Calculated properties

We ran DD-RSH-CAM on Sn_Ga in zinc-blende gallium monophosphide and found that its nearest-neighbour Sn–P distance, charge state +1 is 2.47 Å, its off-center displacement of Sn (charge state +1) is 0.03 Å, its nearest-neighbour Sn–P distance, charge state 0 is 2.50 Å, its off-center displacement of Sn (charge state 0) is 0.21 Å, its nearest-neighbour Sn–P distance, charge state -1 is 2.53 Å and its off-center displacement of Sn (charge state -1) is 0.84 Å.